Computed values

Calculations on a freestanding (101)-oriented tetragonal HfO₂ (P42/nmc) thin film with a thickness of 2 cation layers (indexed on a 3.6 × 3.6 × 5.2 Å cell, with 4 × (O replaced by 2 F) on each face per 45 Å² cell) with r²SCAN+rVV10 (remark: not checked against measurements; the film left that phase as it relaxed, and what it became depends on the search; the phase may yet survive in DFT) yield an excess energy normalised to surface area, averaged over both sides, taking the crystal and free HF and H₂O at 0 K as zero of -1.174 J m-2, a total energy referenced to the monoclinic (P21/c) bulk crystal and isolated HF and H₂O at T = 0 K of -691.1 meV per cation, a reaction energy ΔEr of the pristine film with HF, releasing H₂O, per O replaced by 2 F (negative if favourable) of -1.850 eV and a magnitude of the vacuum potential step across the slab of 0.00 eV.

Calculations on a freestanding (001)-oriented tetragonal Hf₀.₅Zr₀.₅O₂ (P42/nmc) thin film with a thickness of 2 cation layers (indexed on a 3.6 × 3.6 × 5.2 Å cell, Hf and Zr in alternate planes, with 2 H2O taken up on each face per 26 Å² cell) with LDA on r²SCAN+rVV10 geometries (remark: not checked against measurements; the film left that phase as it relaxed, and what it became depends on the search) yield a slab energy in excess of the bulk crystal and free H₂O at 0 K, divided by the total area of both surfaces of -0.660 J m-2 and an energy above the monoclinic bulk (space group P21/c), with H₂O referenced to the free molecule at 0 K of -443.3 meV per cation.

With r²SCAN+rVV10, we obtain for a substrate-free ZrO₂ film 8 cation layers thick, cut parallel to the (010) plane of the non-polar Pbcn crystal (indexed on a 5.0 × 5.6 × 5.2 Å cell, bare) (remark: not checked against measurements; the Pbcn crystal isn't quite a minimum; the film left that phase as it relaxed, and what it became depends on the search) a slab energy in excess of the bulk crystal divided by the total area of both surfaces of 1.289 J m-2, an energy difference E − Em (m: bulk monoclinic P21/c phase) of 404.6 meV per cation and a magnitude of the vacuum potential step across the slab of 0.00 eV.